Simulation summary

compound & case & method & remark & principal ⁶⁹Ga hyperfine value (smallest in size) [MHz] & principal ⁶⁹Ga hyperfine value (middle in size) [MHz] & principal ⁶⁹Ga hyperfine value (largest in size) [MHz] \\
\hline
α-gallium(III) nitride & Sc$_{Ga}$–Mn$_{Ga}$ center, charge +2, spin 1, about Cs symmetry, nucleus: Ga with 4 N at 1.92 to 2.04 Å, 3.2 Å from the atom with the most spin, mean of 2 alike & HSE06 & the isotropic part lacks core polarization & 23.5 & 23.8 & 29.0 \\
monoclinic gallium(III) oxide & Li$_{Ga}$–Fe$_{Ga}$ center, charge -2, spin 5/2, on the Ga site with 6 O at a mean 2.00 Å and the Ga site with 6 O at a mean 2.00 Å, about C1 symmetry, nucleus: Ga with 4 O at 1.79 to 1.88 Å, 3.23 Å from the atom with the most spin & HSE06 & the isotropic part lacks core polarization & 12.5 & 13.2 & 16.5 \\